First-principles data

Task: estimate the r²SCAN result for YMg6Ag6 (Immm).
Answer: L* 89, a* value 1, yellowness (b*) 10 and C* 11

Task: estimate the r²SCAN result for Ca2Pt4AgGa3 (P-4m2).
Answer: L* 81, a* value -1, yellowness (b*) 6 and C* 6

Q: What does r²SCAN give for Y2Ga4Al3 (Cmce)?
A: The L* is 84, the a* value is 1, the yellowness (b*) is 1 and the C* is 1.

Q: What does r2SCAN+rVV10 give for Ca4LaSe5 (I4/mmm)?
A: The L* is 42, the a* value is -1, the yellowness (b*) is -8 and the C* is 8.